Calculations on the V_N⁰ defect in Zr3N2 (space group Immm, orthorhombic) (35-atom simulation cell) with DFT-HSE06 yield a density of states within about 0.4 eV of the Fermi level of 0.355 states/eV per atom.

With DFT-HSE06, we obtain for a neutral Ba vacancy in Ba4Sb3 (space group I-43d) (28-atom cell) a density of states within about 0.4 eV of the Fermi level of 0.863 states/eV per atom.

Calculations on Ge substituting for Sn in NiAs-type PtSn (space group P63/mmc) (25% Ge) with v2-sregTM yield a density of states within about 0.4 eV of the Fermi level of 0.389 states/eV per atom.

With DFT-r2SCAN, we obtain for Hg2Ca3As4 (space group C2/m, monoclinic) a density of states within about 0.4 eV of the Fermi level of 0.096 states/eV per atom.